r2SCAN+rVV10 run on amorphous H12Si108 (a-Si:H, 10 at.% H), reaction Si-Si + CH3OH → Si-OCH3 + H-Si of one molecule with one Si-Si bond, at one 2.36 Å bond picked as typical, with the attacked Si bonded to 4 Si, and the leaving Si to 4 Si at angles of 88°, 102° and 111° to the bond, with the molecule beside it, before it reacts (remark: a learned potential made the glass) finished: distance from the attacked Si to the leaving Si = 2.37 Å, distance from the attacked Si to the molecule's O = 5.62 Å, distance from the molecule's O to the transferred H = 0.97 Å, distance from the leaving Si to the transferred H = 6.23 Å